low-density amorphous structure of InGaZnO4 at 5.53 grams per cubic centimetre, O atom (bonded to 1 In and 2 Ga at 1.88 to 2.24 Å), defect-free, quenched sample 8 by r2SCAN with semicore states (remark: such values missed their lab check; a learned potential made the glass) => ¹⁷O quadrupole coupling constant (C_Q) 3.19 MHz